DFT results

crystal	system	theory	remark	O K-edge σ_abs at peak 1 of 2 [Mb]	maximum cross-section σ_max of O K-edge absorption peak 2 of 2 [Mb]
a-InGaO (In:Ga = 1:1)	mean spectrum of 8 random O atoms, quenched, defect-free, sample ID 1, 1 eV broadening applied, energy calibrant: measured ZnO peak	r2SCAN with half a core hole	not checked against measurements; a learned potential made the glass	0.90	0.86